* tribromofluoromethane (CBr$_{3}$F) in Pnma: HSE06+D3 formation energy -0.3 eV per atom
* LiSm$_{2}$FeO$_{6}$ in P2$_{1}$/c: DFT (r2SCAN) formation energy -2.8 eV per atom
* Mg$_{6}$Cd$_{3}$In in P2$_{1}$/m: DFT (r2SCAN) formation energy -0.1 eV per atom
* Y2S in P4/nmm: DFT (r2SCAN) formation energy -1.5 eV per atom